First-principles data

| Crystal | System | Method | Remark | Ionization potential [eV] |
|---|---|---|---|---|
| Bi₂Te₃ (bismuth(III) telluride) | free-standing 2D crystal | r²SCAN | - | 5.65 |
| Cr₂I₂ClBr₃ | free-standing 2D crystal | HSE | doubtful | 7.21 |
| Hf₂ZrS₂Se₄ | free-standing 2D crystal, under an in-plane biaxial strain of -1% | HSE06@PBE | - | 6.09 |
| ScGe₂SbS₅ | free-standing 2D crystal, under an in-plane biaxial strain of -1% | GGA-PBE | doubtful | 6.35 |
| In₃Se₂S | free-standing 2D crystal, under an in-plane biaxial strain of +1.5% | PBEsol+D3(BJ) | doubtful | 5.91 |
| MoSeS | sheet | HSE | doubtful | 5.86 |
| Pt₃GeSe₄ | free-standing 2D crystal | GGA-PBEsol | doubtful | 5.57 |
| GeSb₂S₂Te₂ | free-standing 2D crystal | LDA | doubtful | 5.14 |
| MoSe₂ (molybdenum diselenide) | free-standing 2D crystal, +2% in-plane uniaxial strain perpendicular to the shortest lattice vector | SCAN | - | 5.60 |
| ZrSe2 | sheet | GGA-PBEsol | - | 5.53 |
| ZnAl₂S₄ (zinc thioaluminate) | free-standing 2D crystal | GGA-PBEsol | - | 5.09 |
| ZrPtS₂Se₂ | free-standing 2D crystal, under an in-plane biaxial strain of +0.8% | GGA-PBE | doubtful | 5.94 |
| AgBr (silver(I) bromide) | free-standing 2D crystal | HSE | - | 7.22 |
| ordered PbS₀.₅Se₀.₅ | free-standing 2D crystal | GGA-PBEsol | doubtful | 4.41 |
| In₆TeS₂Se₃ | free-standing 2D crystal, under an in-plane biaxial strain of -1.2% | LDA | - | 6.09 |
| InGaS2 | sheet, -1.5% biaxial strain in its plane | HSE06@PBE | doubtful | 7.20 |
| GaTe (gallium(II) telluride) | free-standing 2D crystal, under an in-plane biaxial strain of +0.5% | LDA | - | 5.16 |
| Hf2SSe3 | sheet, +3% biaxial strain in its plane | HSE06@PBE | - | 6.44 |
| ordered InSe₀.₅S₀.₅ | free-standing 2D crystal | PW91 | doubtful | 6.30 |
| BiInSe₂Te | free-standing 2D crystal | HSE | - | 6.15 |
| ordered MoSe₁.₅S₀.₅ | free-standing 2D crystal | r²SCAN | doubtful | 5.87 |
| CoBr₂ (cobalt dibromide) | free-standing 2D crystal | HSE | - | 7.39 |
| SnPbSSe | free-standing 2D crystal | LAK | doubtful | 3.82 |
| InSbTe₃ | free-standing 2D crystal, under an in-plane biaxial strain of +1.5% | r²SCAN | doubtful | 5.07 |
| ScSnSbSe₄ | free-standing 2D crystal | GGA-PBE | doubtful | 4.98 |
| ordered Mo₀.₅W₀.₅S₂ | free-standing 2D crystal, under an in-plane biaxial strain of +3% | GGA-PBEsol | - | 5.72 |
| Cd3ZnBr8 | sheet, on the lattice of Cd3ZnCl8 | LDA | - | 6.84 |
| BiSbSe3 | sheet, +1.2% biaxial strain in its plane | WC | - | 5.61 |
| InSbSTe₂ | free-standing 2D crystal | HSE06@PBE | doubtful | 4.79 |
| Pb₃GeSe₄ | free-standing 2D crystal | GGA-PBEsol | doubtful | 3.85 |
| CdTeMoO6 | sheet, +3% uniaxial strain in its plane, at right angles to a shortest lattice vector | LDA | - | 8.14 |
| Ge2S3Se | sheet | MS2 | doubtful | 5.92 |